First-principles data

[r2SCAN+rVV10] Mg/Ti co-doped zinc-blende AlN (12.5% Mg and 12.5% Ti, as fractions of cation sites), stress-free, one quasi-random Al36Mg6Ti6N48 cell: volume per cation site = 21.76 Å3
[optB88-vdW//r2SCAN+rVV10] bare Co(0001), reaction Ta(NMe2)5 → Ta(NMe2)4* + NMe2* (Ta(NMe2)5 = pentakis(dimethylamido)tantalum), 0.84 nm² cell (remark: not checked against measurements): E(adsorbed products) − E(separated reactants), with the surface annealed = -1.23 eV
[r2SCAN+rVV10] monoclinic (P21/c) Hf₀.₅Zr₀.₅O₂ with Al on 12.5% and Si on 6.25% of cation sites and compensating vacancies on 3.12% of O sites, stress-free, one quasi-random Hf13Zr13Al4Si2O62 cell: volumetric mass density = 7.128 g/cm^3, effective polar-mode frequency = 347 cm⁻¹
[transition-state theory on rev-vdW-DF2//r2SCAN+rVV10 (no better than guessing on published processes)] amorphous Si₃N₄ with 4.3 NH₂/nm² and 4.3 NH/nm² vs amorphous SiO₂ with 4.1 OH/nm², initial uptake of dimethylbis(methylcyclopentadienyl)hafnium with no inhibitor, precursor at 10 Pa (remark: this method missed its lab check on sticking probabilities; first steps on ideal surfaces, not a film's selectivity; one patch of a glass that a learned potential made; the slab has a lower form; this approach missed its lab check on selectivity): log10 of the uptake selectivity for Si₃N₄ over SiO₂ (ratio of rates) at 150 °C = -9.1, log10 of the uptake selectivity for Si₃N₄ over SiO₂ (ratio of rates) at 250 °C = -7.5, log10 of the uptake selectivity for Si₃N₄ over SiO₂ (ratio of rates) at 350 °C = -6.5
[LAK ΔSCF on r2SCAN geometries] amorphous In-Ga oxide (In:Ga = 1:5), Ga atom (with a share of the trapped electrons; neighbours O at 1.86, 1.88 and 1.89 Å; nearest metal Ga at 2.56 Å; 1.65 Å from the defect) at an O vacancy (charge 0; the missing O was bonded to 4 Ga; nearest metals Ga at 1.3 Å, Ga at 1.6 Å, Ga at 2.3 Å, Ga at 2.3 Å and Ga at 3.4 Å) (remark: not checked against measurements; a learned potential made the glass): Ga 2p binding energy relative to the average for gallium in the defect-free film = -0.54 eV
[HSE06 + one-dimensional multiphonon theory] m-HfO₂, Fᵢ–Hᵢ center, net spin 1 μB at charge -1 and 0 μB at charge -2, in a metastable form at charge -2 (remark: one charge is never the lowest (negative U); the pair isn't bound at some charges; one charge would lose its carrier to a band; such values missed their lab check badly, and real capture can be far faster): electron trapping cross-section at 300 K, direct multiphonon mechanism, trap charge -1 before capture = 1.2e-19 cm², electron trapping cross-section at 150 K, direct multiphonon mechanism, trap charge -1 before capture = 1.4e-22 cm², electron trapping cross-section at 450 K, direct multiphonon mechanism, trap charge -1 before capture = 1.9e-18 cm², nonradiative electron capture coefficient at 300 K, direct multiphonon emission, for a center initially in charge state -1 = 1.1e-12 cm³/s, Ea of the electron capture cross section around 300 K, defect initially in charge state -1 = 0.20 eV
[r2SCAN] quartz (SiO₂) (P3₂21), Ge_{Si}–Naᵢ center, charge +1: Bader charge of one O atom 3.3 Å from the defect center = -1.44 e, Si Bader charge averaged over 2 atoms located 3.4 Å from the center of the defect = 3.25 e, Bader charge of one O atom 3.4 Å from the defect center = -1.64 e, Bader charge of one Si atom 3.9 Å from the defect center = 3.25 e, Bader charge of one O atom 4.0 Å from the defect center = -1.64 e, Bader charge of one Si atom 4.0 Å from the defect center = 3.25 e
[transition-state theory on ωB97M(2)//PBE0-D3(BJ)] gas-phase reaction ZnMe(OiPr) → ZnHMe + Me2CO (remark: not checked against measurements): log10 of the high-pressure-limit rate constant in s⁻¹ at 200 °C = -2.5, log10 of the high-pressure-limit rate constant in s⁻¹ at 300 °C = 0.3, log10 of the high-pressure-limit rate constant in s⁻¹ at 400 °C = 2.3
[r2SCAN with spin–orbit coupling] Heusler Ni2ZrIn (Fm-3m), r2SCAN structure: ⟨vF⟩ = 3.80 ×10⁵ m/s
[r2SCAN+rVV10] clean Si(111)-2×2 with adatoms, reaction Ga(CH3)3(g) → Ga(CH3)2* + CH3* (dissociative adsorption; Ga(CH3)2 goes to the Si rest atom and CH3 to the Si adatom) at an adatom and the nearest rest atom (bare Si and bare Si), 1.54 nm² cell: transition-state shift in the cell's outward dipole with respect to the surface before the reaction step = 0.06 e Å, Hirshfeld partial charge of the reacting Ga at the TS = 0.29 e, Hirshfeld partial charge of the reacting C at the TS = -0.20 e, change in the cell's outward dipole (with the products adsorbed, from the surface before the step) = 0.41 e Å
[rev-vdW-DF2] parallel bilayer of H-WTe2 on H-MoTe2 midway between AbA BcB and AbA CaC stacking, sites lettered from the bottom, anions in capitals, strained to a common lattice (remark: not checked against measurements): out-of-plane potential difference (top minus bottom, in vacuum) = 37.6 mV
[ωB97M-V//ωB97X-D3(BJ)] gas-phase dissociation PhPO3H2⁻ → C6H6O3P (SMILES [O]P(=O)(O)c1ccccc1) + H⁻, parent molecule: phenylphosphonic acid (remark: not checked against measurements; the ion is at best metastable): 0 K dissociation energy = 4.02 eV
[LAK] 4H-Ag (remark: not checked against measurements): ρ₀λ product along a (constant mean free path approximation) = 8.48 ×10⁻¹⁶ Ω m², product of bulk resistivity and electron mean free path for current along c, with constant mean free path = 8.79 ×10⁻¹⁶ Ω m², direction-averaged ρ₀λ product (constant mean free path approximation) = 8.58 ×10⁻¹⁶ Ω m²
[HISS] InGaZnO4 (P2/m), Zn on Ga's site next to interstitial H, with its cations ordered, net spin 1 μB at charge +1 and 0 μB at charge 0: offset ΔQ of the potential energy curve minima for charge states +1 and 0 = 3.45 amu^½ Å, peak atomic displacement for the +1/0 charge-state pair = 0.32 Å
[r2SCAN + T-matrix and Boltzmann transport] AlSb (F-43m), Be on Al's site, charge -1, no free-carrier scattering, 1e20 defects/cm³ (remark: this method missed its lab check on dopants that give free carriers): mean phonon-defect scattering rate at 0.5 THz (mass perturbation only) = 0.0015 ns⁻¹, mean phonon-defect scattering rate at 1 THz (mass perturbation only) = 0.028 ns⁻¹, mean phonon-defect scattering rate at 1.5 THz (mass perturbation only) = 0.25 ns⁻¹, mean phonon-defect scattering rate at 2 THz (mass perturbation only) = 1.4 ns⁻¹, mean phonon-defect scattering rate at 3 THz (mass perturbation only) = 2.3 ns⁻¹
[transition-state theory on r2SCAN+rVV10] clean (0001) facet of Ru, reaction [C4H9S]* + Ru(cymene)(chd) → [C4H9S]Ru(cymene)* + chd (Ru(cymene)(chd) = (1,3-cyclohexadiene)(p-cymene)ruthenium) at a full inhibitor layer of butanethiol (bound by BuSH → C4H9S* + ½ H2; 5.7 per nm²), 1.57 nm² cell, gas at 10 Pa (remark: not checked against measurements; from a constrained structure, not a true saddle; the final products' energy is unknown; with estimated vibrations): base-10 logarithm of the per-site net rate in s⁻¹ at 150 °C, assuming no competing reactions = -88.4, base-10 logarithm of the per-site net rate in s⁻¹ at 250 °C, assuming no competing reactions = -72.1, base-10 logarithm of the per-site net rate in s⁻¹ at 350 °C, assuming no competing reactions = -60.9